Computed values

## Sr2AlVO6 in Fm-3m
HSE06 results
E_form: -2.9 eV/atom

## Lu2WO6 in I-42m
HSE06 results
E_form: -3.0 eV/atom

## Zr3C2 in P-3m1
rev-vdW-DF2 results
E_form: -0.8 eV/atom

## SnZn4Te2Se3 in Cm
PBEsol+D3 results
remark: doubtful: it includes the strain energy of another functional's geometry
E_form: -0.4 eV/atom

## NiCoGe2Si2 in R3m
r²SCAN+rVV10 results
E_form: -0.2 eV/atom

## SrCaSc2N2O2 in Pm
PBEsol results
E_form: -2.2 eV/atom

## Ti5NbCN5 in P3m1
PBEsol results
E_form: -1.6 eV/atom

## PbGe2Si5 in Pmm2
LDA results
E_form: 0.2 eV/atom

## ZrNiSi in Pnma
OFR2 results
remark: doubtful: it includes the strain energy of another functional's geometry
E_form: -0.9 eV/atom

## NiTa2S2O4 in Cm
r²SCAN+rVV10 results
remark: doubtful: it includes the strain energy of another functional's geometry
E_form: -2.0 eV/atom

## Cu3MoAs2 in P-4m2
PET-OMat-S (machine-learned potential) results
E_form: 0.0 eV/atom

## NaGeN in P63mc
WC results
E_form: -0.3 eV/atom

## WNi8 in I4/mmm
MACE-MPA-0 (machine-learned potential) results
E_form: -0.1 eV/atom

## CaS2 in Immm
PBEsol results
E_form: -1.3 eV/atom

## Pd2PtSe6 in R-3
PET-OMat-S (machine-learned potential) results
remark: doubtful: it includes the strain energy of another functional's geometry
E_form: -0.3 eV/atom

## Y2ScInN4 in Pmm2
r2SCAN results
E_form: -1.5 eV/atom

## hexagonal yttrium oxysulfide
PBEsol results
E_form: -3.3 eV/atom

## Nb2IrCu in P4/mmm
WC results
E_form: -0.2 eV/atom

## Ta4CuNiAl4 in Amm2
r²SCAN+rVV10 results
remark: doubtful: it includes the strain energy of another functional's geometry
E_form: -0.3 eV/atom

## HfRu2In in Fm-3m
LDA results
E_form: -0.4 eV/atom

## In2GaP2Sb in P3m1
HSE06 results
E_form: -0.2 eV/atom

## BaRh2Si in R-3m
MACE-MPA-0 (machine-learned potential) results
E_form: -0.6 eV/atom

## Ba2La2InGa3Al4 in I4mm
SG4 results
E_form: -0.4 eV/atom

## RuCoNiAl3 in P3m1
HSE06 results
remark: doubtful: it includes the strain energy of another functional's geometry
E_form: -0.7 eV/atom

## Be2Zn2STe3 in Pm
WC results
remark: doubtful: it includes the strain energy of another functional's geometry
E_form: -0.5 eV/atom

## Au2CdSnS3Te in Cm
WC results
E_form: -0.1 eV/atom

## Ta4As5P3 in P1
r2SCAN results
E_form: -0.6 eV/atom

## Na3LuBr6 in R3
SevenNet-l3i5 (machine-learned potential) results
E_form: -1.8 eV/atom

## CaAl2P2 in R-3m
PBEsol results
E_form: -0.7 eV/atom

## Ta3S2 in I4/mmm
r²SCAN+D3(BJ) results
E_form: -0.8 eV/atom

## Hf3Zr3As3P2N in Cm
PET-OMAD-S (machine-learned potential) results
E_form: -1.3 eV/atom

## Cu2ZnTiS2Se2 in Fmm2
r²SCAN+rVV10 results
E_form: -0.8 eV/atom